Simulation summary

* ZrTiC2 (No. 123): DFT-r2SCAN volume per atom 11.7 Å^3/atom
* CdHg2ZnTe4 (No. 115): r2SCAN+rVV10+SOC volume per atom 32.8 Å^3/atom
* Cu3Si2 (No. 166): AM05 volume per atom 12.1 Å^3/atom
* FrCs4HBr4 (No. 87), +1.5% uniaxial strain along [100]: DFT-PBEsol volume per atom 44.8 Å^3/atom
* ZnAsP (No. 8): DFT-PBEsol volume per atom 17.2 Å^3/atom
* chalcopyrite AuInTe2: DFT-HSE06 volume per atom 33.2 Å^3/atom
* Zr2Ti2GeSi (No. 99): LAK volume per atom 18.4 Å^3/atom
* Pb2Hg4Se3S3 (No. 1): DFT-r2SCAN volume per atom 29.5 Å^3/atom
* Zn2AgB (No. 160): DFT-PBEsol volume per atom 13.0 Å^3/atom
* CaAgBi (No. 216): r2SCAN-L volume per atom 28.0 Å^3/atom
* MoCoRh5Al (Pmmm): DFT-PBEsol volume per atom 13.2 Å^3/atom
* BaSr2Tl3S3Cl3 (No. 8): DFT (LDA) volume per atom 29.2 Å^3/atom